Task: estimate the HSE06 result for a (110) film of MgSc3Ir2 (about 9 Å thick (on the ordered crystal's own axes), with Rh for the outermost Ir).
Answer: vacuum work function 3.8 eV